Simulation summary

Task: estimate the DFT (r2SCAN) result for Ti₂CSb in R3̄m.
Answer: basal-plane ρλ 6.851 10⁻¹⁶ Ω m² and ρλ figure of merit for c-axis transport 17.91 10⁻¹⁶ Ω m²

Task: estimate the DFT (PBEsol) result for BaMgGaSn₂ in I4̄m2.
Answer: basal-plane ρλ 28.63 10⁻¹⁶ Ω m², ρλ figure of merit for c-axis transport 12.32 10⁻¹⁶ Ω m², isotropic Poisson ratio (VRH) 0.384, polycrystalline longitudinal sound velocity 3.135 km s⁻¹, S-wave velocity of the polycrystalline material 1.361 km s⁻¹ and Debye characteristic temperature from elastic data 151.2 K

Q: What does DFT (PBEsol) give for Hf3NbAl2 in P-3m1?
A: The basal-plane ρλ is 16.73 10⁻¹⁶ Ω m², the ρλ figure of merit for c-axis transport is 11.14 10⁻¹⁶ Ω m², the isotropic Poisson ratio (VRH) is 0.296, the polycrystalline longitudinal sound velocity is 4.546 km s⁻¹, the S-wave velocity of the polycrystalline material is 2.445 km s⁻¹ and the Debye characteristic temperature from elastic data is 306.6 K.

Q: What does DFT (PBEsol) give for LaScPt₂Ga₂ in P3̄m1?
A: The basal-plane ρλ is 17.23 10⁻¹⁶ Ω m², the ρλ figure of merit for c-axis transport is 12.39 10⁻¹⁶ Ω m², the isotropic Poisson ratio (VRH) is 0.371, the polycrystalline longitudinal sound velocity is 3.891 km s⁻¹, the S-wave velocity of the polycrystalline material is 1.763 km s⁻¹ and the Debye characteristic temperature from elastic data is 220.3 K.

Task: estimate the DFT (r2SCAN) result for fluorite-type cobalt disilicide (ε_[111] = -3%, uniaxial).
Answer: basal-plane ρλ 9.324 10⁻¹⁶ Ω m², ρλ figure of merit for c-axis transport 9.187 10⁻¹⁶ Ω m², total energy per atom referenced to zero strain 10.26 meV per atom and uniaxial stress σ (positive in tension) -8.713 GPa

Task: estimate the DFT (PBEsol) result for diniobium nitride (Nb₂N) in R3̄m.
Answer: basal-plane ρλ 9.180 10⁻¹⁶ Ω m² and ρλ figure of merit for c-axis transport 7.980 10⁻¹⁶ Ω m²

Q: What does DFT (r2SCAN) give for BaAuNiGa in R3m?
A: The basal-plane ρλ is 11.21 10⁻¹⁶ Ω m² and the ρλ figure of merit for c-axis transport is 30.06 10⁻¹⁶ Ω m².

Q: What does DFT (r2SCAN) give for ZrPd₂Au in I4/mmm?
A: The basal-plane ρλ is 15.17 10⁻¹⁶ Ω m² and the ρλ figure of merit for c-axis transport is 16.66 10⁻¹⁶ Ω m².

Task: estimate the DFT (r2SCAN) result for Sc₂SeTe in R3̄m.
Answer: basal-plane ρλ 16.95 10⁻¹⁶ Ω m²

Q: What does DFT (PBEsol) give for Co₂Si₂Ge in P3̄m1?
A: The basal-plane ρλ is 19.36 10⁻¹⁶ Ω m², the ρλ figure of merit for c-axis transport is 27.56 10⁻¹⁶ Ω m², the isotropic Poisson ratio (VRH) is 0.330, the polycrystalline longitudinal sound velocity is 6.488 km s⁻¹, the S-wave velocity of the polycrystalline material is 3.267 km s⁻¹ and the Debye characteristic temperature from elastic data is 473.0 K.

Q: What does DFT (r2SCAN) give for MgGa₂ in R3̄m?
A: The basal-plane ρλ is 8.280 10⁻¹⁶ Ω m² and the ρλ figure of merit for c-axis transport is 13.06 10⁻¹⁶ Ω m².

Q: What does WC give for gold (Au) (ε_[001] = -3%, uniaxial)?
A: The basal-plane ρλ is 8.309 10⁻¹⁶ Ω m² and the ρλ figure of merit for c-axis transport is 8.594 10⁻¹⁶ Ω m².

Task: estimate the DFT (PBEsol) result for NiGaSb in R3̄m.
Answer: basal-plane ρλ 11.69 10⁻¹⁶ Ω m², ρλ figure of merit for c-axis transport 10.25 10⁻¹⁶ Ω m², isotropic Poisson ratio (VRH) 0.369, polycrystalline longitudinal sound velocity 4.296 km s⁻¹, S-wave velocity of the polycrystalline material 1.958 km s⁻¹ and Debye characteristic temperature from elastic data 252.4 K

Q: What does DFT (PBEsol) give for Ti₂Cu₂InGa in P6̄m2?
A: The basal-plane ρλ is 23.88 10⁻¹⁶ Ω m², the ρλ figure of merit for c-axis transport is 4.588 10⁻¹⁶ Ω m², the isotropic Poisson ratio (VRH) is 0.281, the polycrystalline longitudinal sound velocity is 5.394 km s⁻¹, the S-wave velocity of the polycrystalline material is 2.977 km s⁻¹ and the Debye characteristic temperature from elastic data is 399.4 K.

Q: What does BLYP give for lithium peroxide (LiO) in P4₂/mmc (at the lattice parameters of AgO)?
A: The basal-plane ρλ is 14.18 10⁻¹⁶ Ω m² and the ρλ figure of merit for c-axis transport is 6.290 10⁻¹⁶ Ω m².

Q: What does DFT (PBEsol) give for La₂RhAuC in P4/mmm?
A: The basal-plane ρλ is 16.80 10⁻¹⁶ Ω m², the ρλ figure of merit for c-axis transport is 13.65 10⁻¹⁶ Ω m², the isotropic Poisson ratio (VRH) is 0.328, the polycrystalline longitudinal sound velocity is 4.163 km s⁻¹, the S-wave velocity of the polycrystalline material is 2.108 km s⁻¹ and the Debye characteristic temperature from elastic data is 253.3 K.

Q: What does DFT (r2SCAN) give for Zr₂NbAu in P4/mmm?
A: The basal-plane ρλ is 8.071 10⁻¹⁶ Ω m² and the ρλ figure of merit for c-axis transport is 10.81 10⁻¹⁶ Ω m².

Q: What does DFT (r2SCAN) give for Ca2AuMg in P4/mmm?
A: The basal-plane ρλ is 11.88 10⁻¹⁶ Ω m² and the ρλ figure of merit for c-axis transport is 12.13 10⁻¹⁶ Ω m².

Task: estimate the DFT (PBEsol) result for YRuZnSi2 in I-4m2.
Answer: basal-plane ρλ 15.09 10⁻¹⁶ Ω m², ρλ figure of merit for c-axis transport 10.66 10⁻¹⁶ Ω m², isotropic Poisson ratio (VRH) 0.315, polycrystalline longitudinal sound velocity 5.814 km s⁻¹, S-wave velocity of the polycrystalline material 3.024 km s⁻¹ and Debye characteristic temperature from elastic data 399.0 K

Task: estimate the DFT (r2SCAN) result for ZrHfMo in I4mm.
Answer: basal-plane ρλ 6.548 10⁻¹⁶ Ω m² and ρλ figure of merit for c-axis transport 10.41 10⁻¹⁶ Ω m²

Task: estimate the AM05 result for YCd₂ in P6/mmm.
Answer: basal-plane ρλ 14.92 10⁻¹⁶ Ω m² and ρλ figure of merit for c-axis transport 7.487 10⁻¹⁶ Ω m²

Q: What does SG4 give for Ba₂AlAu in P3m1?
A: The basal-plane ρλ is 20.61 10⁻¹⁶ Ω m² and the ρλ figure of merit for c-axis transport is 27.83 10⁻¹⁶ Ω m².

Task: estimate the DFT (PBEsol) result for LaScNi₂Ga₂ in P3̄m1.
Answer: basal-plane ρλ 14.44 10⁻¹⁶ Ω m², ρλ figure of merit for c-axis transport 15.82 10⁻¹⁶ Ω m² and isotropic Poisson ratio (VRH) 0.408

Q: What does SCAN give for fcc Ca in Fm-3m (+1.5% uniaxial strain along [111])?
A: The basal-plane ρλ is 12.28 10⁻¹⁶ Ω m² and the ρλ figure of merit for c-axis transport is 13.30 10⁻¹⁶ Ω m².

Task: estimate the DFT (PBEsol) result for WPd₃Cu₂ in P4/mmm.
Answer: basal-plane ρλ 8.878 10⁻¹⁶ Ω m², ρλ figure of merit for c-axis transport 10.89 10⁻¹⁶ Ω m², isotropic Poisson ratio (VRH) 0.330, polycrystalline longitudinal sound velocity 4.993 km s⁻¹, S-wave velocity of the polycrystalline material 2.518 km s⁻¹ and Debye characteristic temperature from elastic data 351.9 K

Task: estimate the DFT (PBEsol) result for BaSrNi2Si2 in P4mm.
Answer: basal-plane ρλ 13.16 10⁻¹⁶ Ω m², ρλ figure of merit for c-axis transport 30.84 10⁻¹⁶ Ω m², isotropic Poisson ratio (VRH) 0.216, polycrystalline longitudinal sound velocity 3.344 km s⁻¹, S-wave velocity of the polycrystalline material 2.012 km s⁻¹ and Debye characteristic temperature from elastic data 229.3 K

Q: What does DFT (PBEsol) give for HfAs in P4/nmm?
A: The basal-plane ρλ is 9.953 10⁻¹⁶ Ω m² and the ρλ figure of merit for c-axis transport is 24.51 10⁻¹⁶ Ω m².

Q: What does DFT (r2SCAN) give for BaSr₂Mg in P4mm?
A: The basal-plane ρλ is 27.89 10⁻¹⁶ Ω m² and the ρλ figure of merit for c-axis transport is 29.04 10⁻¹⁶ Ω m².

Task: estimate the DFT (r2SCAN) result for Ti₂Sn in I4/mmm.
Answer: basal-plane ρλ 20.26 10⁻¹⁶ Ω m² and ρλ figure of merit for c-axis transport 12.27 10⁻¹⁶ Ω m²

Q: What does r²SCAN+D3(BJ)-ATM give for TiRuSi in I4mm?
A: The basal-plane ρλ is 17.35 10⁻¹⁶ Ω m² and the ρλ figure of merit for c-axis transport is 14.31 10⁻¹⁶ Ω m².

Task: estimate the DFT (PBEsol) result for ruthenium monoboride (RuB) in P6₃/mmc.
Answer: basal-plane ρλ 8.771 10⁻¹⁶ Ω m² and ρλ figure of merit for c-axis transport 3.723 10⁻¹⁶ Ω m²

Q: What does DFT (r2SCAN) give for YCuAu₂ in I4/mmm (at the lattice parameters of YPtAu₂)?
A: The basal-plane ρλ is 11.76 10⁻¹⁶ Ω m² and the ρλ figure of merit for c-axis transport is 19.10 10⁻¹⁶ Ω m².